Computed values

[DFT (r2SCAN)] Co [Fm-3m], Mn_Co-H_i pair, separated by 1.84 Å, 4 host atoms adjacent to both, 5 Co around H, 108-site supercell: relaxation volume change ΔV_rel on pairing = -0.1 Å³, maximum displacement d_max of the host atoms = 0.06 Å, Mn Bader charge = 0.52 e, minimum Mn-Co distance = 2.50 Å, off-center displacement of Mn = 0.05 Å, H Bader charge = -0.36 e
[DFT (r2SCAN)] Cu [Fm-3m], Zn-H pair (Zn on Cu's site and interstitial H), 108-site supercell, 2.03 Å apart, sharing 4 host neighbours, H beside 5 Cu: relaxation volume change ΔV_rel on pairing = 0.1 Å³, maximum displacement d_max of the host atoms = 0.08 Å, Zn Bader charge = 0.32 e, minimum Zn-Cu distance = 2.50 Å, off-center displacement of Zn = 0.09 Å, H Bader charge = -0.29 e
[DFT (r2SCAN)] Ru [P63/mmc], interstitial B paired with interstitial N, 3.53 Å pair in a 96-site cell, first shells of 6 Ru for B and 6 Ru for N, 1 host atom common to both: relaxation volume change ΔV_rel on pairing = 0.2 Å³, maximum displacement d_max of the host atoms = 0.15 Å, B Bader charge = -0.03 e, minimum B-Ru distance = 2.00 Å, N Bader charge = -1.09 e, minimum N-Ru distance = 1.98 Å
[DFT (r2SCAN)] cubic Ir [Fm-3m, #225], chlorine-oxygen complex with each atom occupying its own iridium vacancy in an off-centre position, 108-site supercell, 3.04 Å apart, on lattice sites 3.85 Å apart, sharing no host neighbours, Cl beside 3 Ir, O beside 3 Ir: relaxation volume change ΔV_rel on pairing = 0.6 Å³, maximum displacement d_max of the host atoms = 0.13 Å, Cl Bader charge = -0.31 e, minimum Cl-Ir distance = 2.31 Å, off-center displacement of Cl = 0.65 Å, O Bader charge = -0.80 e